Simulation summary

formula & space group & method & elastic constant C$_{11}$ [GPa] & elastic constant C$_{12}$ [GPa] & elastic constant C$_{13}$ [GPa] & elastic constant C$_{33}$ [GPa] & elastic constant C$_{44}$ [GPa] & elastic constant C$_{66}$ [GPa] \\
\hline
AlZn$_2$Te$_4$ & P$\bar{4}$2m & r²SCAN+rVV10 & 42.1 & 38.8 & 31.7 & 50.3 & 7.8 & 20.6 \\